First-principles data

Q: What does DFT (r2SCAN) give for Al at the Σ3 (111)[1-10] symmetric tilt grain boundary in bcc W (most stable interstitial site, one solute atom per 0.70 nm²) (remark: this method missed its lab check)?
A: The energy change on moving the solute from a substitutional site in bulk W to the segregation site is -0.32 eV.